First-principles data

CSi8Sn [Cm, monoclinic], (010) surface plane, 3.7 Å thin film | SCAN | electron affinity (EA) 4.40 eV
As2Ga2InSb [Imm2, orthorhombic], (100) surface plane, 8.4 Å thin film | LDA | electron affinity (EA) 3.90 eV